Simulation summary

r2SCAN run on monoclinic Mn₅Fe₂ in C2/c, No. 15 finished: volume = 13.3 Å³ per atom